Computed values

Compound; Space group; Case; Functional; Enthalpy of formation [eV/atom]
EuCu4P3; P4/mmm; -; r2SCAN+rVV10; -0.53
Y16Bi15WO48; #146; -; r2SCAN; -2.52
SrCu2O3; #65; -; r2SCAN; -1.54
RuSi15C16; #8; -; r2SCAN; -0.17
SrGa2(SeO3)4; P-1; no spin; HSE06; -1.38
Mg2TeI2; #166; -; r2SCAN+rVV10; -1.12
Pr2Ni2Sn; #71; -; r2SCAN; -0.49
VFeH; Pmma; -; r2SCAN; -0.07
Ag2S3; #43; -; r2SCAN+rVV10; 0.02
CaCd7Zn8Se8S8; P1; -; r2SCAN; -0.86
V6Ga2C4S; P3m1; no spin; r2SCAN; -0.59
HgBeS2; #122; -; r2SCAN; -0.69
Mg4HgS5; Cmc21; -; r2SCAN+rVV10; -1.36
MgPd; P4/mmm; -; revTPSS; -0.66
Hf2Ti2N3; C2/m; -; r2SCAN; -1.77
Mg4VO5; #12; -; HSE06; -2.73
Ir2ZrSi; #62; -; r2SCAN; -1.00
La4Mg3In; #42; ISPIN = 1; r2SCAN; -0.27
Hf35Cu; #187; ISPIN = 1; r2SCAN; 0.02
Cr2MnFeAl2; P4mm; -; r2SCAN; -0.12
ordered AgCd0.5Zn0.5; #123; -; r2SCAN; -0.05
La11InGa20O48; #22; -; HSE06; -2.54
LaNiAs; #194; -; r2SCAN; -1.17
molybdenum diphosphide (MoP2); #36; -; r2SCAN; -0.56